Computed values

Compound; Space group; System; Method; Remark; Result
cubic Sc2O3; Ia-3; interstitial Ti; DD-RSH-CAM; "a lower state may be missing; this method missed its lab check"; "most positive thermodynamically stable charge state 4 e; lowest stable defect charge state -2 e"
monoclinic ordered In0.125Al0.875N; No. 8; interstitial Pt, ordered alloy; r2SCAN with HSE06 band edges; "a further charge may be stable; a lower state may be missing"; "most positive thermodynamically stable charge state 4 e; lowest stable defect charge state 0.00 e"
alpha-Bi2Te3; -; interstitial Ar; hybrid DFT (HSE06); "a lower state may be missing; the carriers may be the host's own; a charge may not be stable; this method missed its lab check"; "most positive thermodynamically stable charge state 2 e; lowest stable defect charge state 0.00 e"
MgAl2O4 spinel; No. 227; Li incorporated on the Al sublattice; DD-RSH-CAM; -; "most positive thermodynamically stable charge state 2 e; lowest stable defect charge state -2 e"
Mg3CdTe4; P-43m; I on Te's site, an ordered alloy; r2SCAN+rVV10 with HSE06 band edges; "a further charge may be stable; this method missed its lab check"; "most positive thermodynamically stable charge state 1 e; lowest stable defect charge state -1 e"
zinc-blende InP; -; Cu incorporated on the In sublattice; DD-RSH-CAM; "a further charge may be stable; this method missed its lab check"; most positive thermodynamically stable charge state 0.00 e
triclinic ordered GeSe0.75S0.25; No. 2; interstitial N, ordered alloy; r2SCAN+rVV10 with HSE06 band edges; "a lower state may be missing; a charge may not be stable; a further charge may be stable"; "most positive thermodynamically stable charge state -1 e; lowest stable defect charge state -3 e"
triclinic ordered GeSe0.25S0.75; No. 2; Er incorporated on the Ge sublattice, atomically ordered alloy, substitution at the 2i Wyckoff site, 3 neighbouring S atoms, average site–S distance 2.44 Å; DD-RSH-CAM; "a further charge may be stable; this method missed its lab check"; "most positive thermodynamically stable charge state 1 e; lowest stable defect charge state 0.00 e"
rhombohedral Bi3SbTe6; No. 166; B incorporated on the Te sublattice, ordered alloy, Wyckoff position 3a, coordinated by 6 Bi at an average distance of 3.26 Å; hybrid DFT (HSE06); "a further charge may be stable; this method missed its lab check"; "most positive thermodynamically stable charge state 5 e; lowest stable defect charge state -3 e"
Y_Mo + H adatom pair in a suspended 2H-MoS2 monolayer; -; -; dielectric-dependent range-separated hybrid r2SCAN; -; "maximum stable defect charge q_max 1 e; lowest thermodynamically stable charge state -2 e"
InAl3P4; P-43m; interstitial W, an ordered alloy; DD-RSH-CAM; "a lower state may be missing; this method missed its lab check"; "most positive thermodynamically stable charge state 3 e; lowest stable defect charge state 0.00 e"
monoclinic ordered Sc0.125Al0.875N; No. 8; Ce incorporated on the Sc sublattice, ordered alloy; r2SCAN with HSE06 band edges; "a further charge may be stable; not checked against measurements"; most positive thermodynamically stable charge state 1 e
ordered Hf0.5Zr0.5O2; No. 65; Sr incorporated on the Hf sublattice; DD-RSH-CAM; -; "most positive thermodynamically stable charge state 1 e; lowest stable defect charge state -2 e"
tetragonal ordered In0.5Al0.5P; No. 115; Ba incorporated on the Al sublattice; hybrid DFT (HSE06); "a charge may not be stable; a further charge may be stable; not checked against measurements"; most positive thermodynamically stable charge state 2 e
cuprite (Cu2O); -; Re incorporated on the Cu sublattice; hybrid DFT (HSE06); -; "most positive thermodynamically stable charge state 1 e; lowest stable defect charge state -1 e"
rutile MgF2; -; Er incorporated on the Mg sublattice; hybrid DFT (HSE06); "a lower state may be missing; a further charge may be stable; this method missed its lab check"; most positive thermodynamically stable charge state 1 e
monoclinic ordered Ga0.125Al0.875N; No. 8; interstitial Mn, ordered alloy; DD-RSH-CAM; "a lower state may be missing; a charge may not be stable; this method missed its lab check"; most positive thermodynamically stable charge state 4 e
cubic ordered In0.25Al0.75As; No. 215; Nb incorporated on the Al sublattice, ordered alloy; DD-RSH-CAM; a charge may not be stable; most positive thermodynamically stable charge state 2 e
anosovite-type Ta3N5; -; Re incorporated on the Ta sublattice, occupying 8f with 6 N neighbours at an average 2.09 Å; r2SCAN with HSE06 band edges; -; most positive thermodynamically stable charge state 2 e
orthorhombic PbZrO3; -; interstitial N; hybrid DFT (HSE06); "a lower state may be missing; a further charge may be stable; this method missed its lab check"; most positive thermodynamically stable charge state 5 e
wurtzite InN; P63mc; Ir on In's site; hybrid DFT (HSE06); this method missed its lab check; "most positive thermodynamically stable charge state 2 e; lowest stable defect charge state 0.00 e"
rock-salt PbSe; Fm-3m; Au on Pb's site; hybrid DFT (HSE06); this method missed its lab check; "most positive thermodynamically stable charge state 0.00 e; lowest stable defect charge state -1 e"
Aurivillius-phase SrBi2Ta2O9; No. 36; Ce incorporated on the Ta sublattice; r2SCAN with HSE06 band edges; not checked against measurements; "most positive thermodynamically stable charge state 1 e; lowest stable defect charge state -1 e"
Ga7AlAs8; F-43m; Sb on Al's site, an ordered alloy; r2SCAN with HSE06 band edges; a further charge may be stable; "most positive thermodynamically stable charge state 2 e; lowest stable defect charge state 0.00 e"
ZrSiO4; I41/amd; Pt on Si's site; DD-RSH-CAM; -; "most positive thermodynamically stable charge state 2 e; lowest stable defect charge state -4 e"
ZnInGaO4; R3m; P on O's site, on the 3a site with 3 Ga neighbours at a mean 1.91 Å; r2SCAN with HSE06 band edges; "a further charge may be stable; this method missed its lab check"; most positive thermodynamically stable charge state 7 e
cubic ordered AlSb0.75As0.25; No. 215; S incorporated on the As sublattice, ordered alloy; hybrid DFT (HSE06); this method missed its lab check; "most positive thermodynamically stable charge state 1 e; lowest stable defect charge state 0.00 e"
Al7BN8; Cm; Au on B's site, an ordered alloy; hybrid DFT (HSE06); a lower state may be missing; most positive thermodynamically stable charge state 1 e
ordered inverse spinel Zn2SnO4; No. 91; interstitial H; DD-RSH-CAM; "a lower state may be missing; this method missed its lab check"; "most positive thermodynamically stable charge state 1 e; lowest stable defect charge state 0.00 e"
α-SnO; -; interstitial Si; hybrid DFT (HSE06); "a lower state may be missing; this method missed its lab check"; most positive thermodynamically stable charge state 2 e
substrate-free 1L 2H-WSe2 containing an intralayer Nb interstitial; -; -; dielectric-dependent range-separated hybrid r2SCAN; -; "maximum stable defect charge q_max 1 e; lowest thermodynamically stable charge state -1 e"
cristobalite-like GeSe2; No. 122; interstitial P; DD-RSH-CAM; "a lower state may be missing; a further charge may be stable; this method missed its lab check"; most positive thermodynamically stable charge state 3 e